FeCoSi2 in P21 by GGA-PBEsol → mean linear thermal expansion coefficient at 300 K (full QHA, PBEsol) 7.8 ppm/K, fraction of the positive expansion contribution compensated by NTE modes (mode Grüneisen parameter γ_i < 0) at 300 K, calculated with PBEsol 0.00 %
Hf2ZrC2 in C2/m by r²SCAN → V/N 15.2 A^3/atom
trivanadium heptoxide in I4/mmm by r²SCAN → minimum principal-axis plasma energy ħω_p,min 0.22 eV, principal plasma energy ratio ħω_p,mid/ħω_p,max 0.08, planar-surface α_s 73 %, daylight transmittance at a film thickness of 10 nm 77 %, Q_LSP (−ε′/ε″) at 633 nm 0.00, reflectivity R(λ = 633 nm) 16 %
Pt3Au2 in R-3m by r²SCAN → V/N 16.1 A^3/atom
In3GaAs4 in P-43m, (221) surface by r2SCAN+rVV10 → surface energy σ 0.60 J m⁻²
ErZn3P3 in P63/mmc by HSE06 → largest principal value of the lattice thermal conductivity tensor at 300 K (HSE06, phonon BTE) 4.90 W/(m K)
LiSr4In3 in R-3m by r2SCAN+rVV10 → current spin polarization (I_maj − I_min)/(I_maj + I_min) 0.00 %, root-mean-square band velocity at E_F 5.13 10⁵ m/s, min. plasma freq. over all directions 3.23 eV, product of bulk resistivity and electron mean free path 24.3 10⁻¹⁶ Ω m², resistivity–mean free path product along the most favorable axis 22.8 10⁻¹⁶ Ω m², product of bulk resistivity and mean free path along the least favourable axis 25.0 10⁻¹⁶ Ω m²
Cu4TiTe4 in I-42m by DD-r2SCANH with spin-orbit coupling → calculated bandgap 1.41 eV
MgMnCr4O8 in F-43m by r2SCAN+U, with HSE06's ε∞ → max. Gamma-point phonon frequency (incl. LO/TO splitting) 721 cm^-1
ThSi2-type yttrium disilicide by isotropic Eliashberg theory in PBEsol → superconducting T_c within the isotropic approximation to Eliashberg theory 3.9 K
CuZn3InS5 in P1 by AMSET without the carriers' screening of phonons (r2SCAN's bands fitted to HSE06's, with spin-orbit coupling) → μ_n at 600 K from AMSET 88 cm²/Vs, AMSET-calculated power factor (PF) at 600 K, maximised over electron concentration 4.2 μW/(cm K²), thermoelectric power from AMSET for 10¹⁹ electrons/cm³ at 600 K -194 μV K⁻¹, peak dimensionless figure of merit for electron carriers at 600 K with an assumed phonon thermal conductivity κ_ph 0.21, AMSET electron mobility along the second-best axis at 600 K 84 cm²/Vs, 1/τ_POP (electrons, pure crystal, 600 K) 83.0 per ps
ScNbP in Pnma, (210) slab by r²SCAN → work function φ 3.76 eV